First-principles data

formula, space group, functional, remark, result
Y₄PtS₃, Cmmm, DFT (r2SCAN), -, plasma frequency 2.95 eV; rms Fermi velocity 4.11 ×10⁵ m/s; resistivity times mean free path 24.6 ×10⁻¹⁶ Ω m²; lowest plasma frequency 2.65 eV; highest plasma frequency 3.32 eV; resistivity times mean free path along best axis 20.5 ×10⁻¹⁶ Ω m²
Ta₅Nb₄Pd₂, C2/m, DFT (r2SCAN), -, nearest neighbours (Ta–Pd) 2.74 Å; nearest neighbours (Ta–Nb) 2.80 Å; nearest neighbours (Ta–Ta) 2.81 Å
Mo₂(PO₄)(P₂O₇), C2, r2SCAN+U, -, shear modulus 38.9 GPa; Young's modulus 100 GPa; Poisson ratio 0.29; density 3.54 g/cm³; hydrostatic bulk modulus 76.5 GPa; universal anisotropy index 1.4
YSeF, P2₁/m, DFT (r2SCAN), -, "electrons per atom (filled shells, Y 4d) 1.4; band centre from the valence band top (filled shells, Y 4d) -3.57 eV; electrons per atom (filled shells, Se 4p) 4.8; band centre from the valence band top (filled shells, Se 4p) -1.64 eV; electrons per atom (filled shells, F 2p) 5.6; band centre from the valence band top (filled shells, F 2p) -5.69 eV"
Sr2PdAl3, R-3m, DFT (r2SCAN), -, quadrupole coupling size (Pd) 48.7 MHz; highest NQR line (Pd) 14.6 MHz; field gradient Vzz (Al) 1.02 ×10²¹ V/m²; field gradient's asymmetry (Al) 0.03; quadrupole coupling size (Al) 3.61 MHz; highest NQR line (Al) 1.08 MHz
Fe₇Al₄Ge₆, Im3̄m, r2SCAN + SOC, -, spin magnetisation 0.49 T
LiThAlSi2, I-4m2, DFT (r2SCAN), -, permittivity at 633 nm (ε1) -8.9; permittivity at 633 nm (ε2) 23
Y₅Ag₂, C2/c, DFT (r2SCAN), "metallic, and in good metals electrons carry most of the heat", bulk over shear modulus 2.50; longitudinal sound speed 3.71 km/s; transverse sound speed 1.90 km/s; mean sound speed 2.13 km/s; Debye temperature 206 K; minimum lattice thermal conductivity 0.45 W/(m K)
MgGe₄V₂O₁₂, P1, hybrid DFT (HSE06), -, calculated band gap 3.24 eV
Ca₂Rh₅B₂Sb, P4/mbm, DFT (r2SCAN), -, unscreened plasma energy of free electrons 2.83 eV; least unscreened plasma energy over polarisations 2.56 eV; lowest plasmon 12.73 eV; sunlight absorbed by an opaque piece 49 %; daylight through a 10 nm film 26 %; width of hyperbolic range 0.00 eV
SrZnP14, Pnma, r2SCAN shifted to the HSE06 gap, -, calculated onset above band gap 0.19 eV; onset of direct absorption at 10 per μm 2.54 eV; direct absorption at 589 nm 1.3 per μm; efficiency of an ideal solar cell 0.5 μm thick by direct absorption 19.3 %
CaLa₂PdPt₂Sn₃, Amm2, DFT (r2SCAN), -, resistivity times mean free path along worst axis 44.7 ×10⁻¹⁶ Ω m²
Ta₄Nb₄W, I4/mmm, DFT (r2SCAN), -, nearest neighbours (Ta–W) 2.80 Å; nearest neighbours (Nb–Nb) 2.83 Å
Ca₂TaVO₆, P2₁/c, r2SCAN+U, -, mean electron mass 1.60 electron masses
Cu2CdSiSe4, Pmn21, DFT (r2SCAN), -, hole mass (along a) 0.40 m_e; hole mass (along c) 1.8 m_e; hole mass (along b) 1.9 m_e
KCuTiSe₃, P2₁/m, hybrid DFT (HSE06), -, calculated least direct gap 0.81 eV; calculated band gap with spin-orbit coupling 0.69 eV; calculated least direct gap with spin-orbit coupling 0.77 eV